DFT results

Crystal & Theory & Binding energy E$_b$ of adsorbed SO$_2$ [kJ mol⁻¹] & Binding energy E$_b$ of adsorbed N$_2$O [kJ mol⁻¹] & Density (calc.) [g/cm3] & Largest free sphere diameter [Å] \\
\hline
tetrazine-pillared Zn[Pt(CN)$_4$] framework at a strain of −0.4% & r2SCAN-D4 & 62.2 & 33.3 & 1.93 & 4.0 \\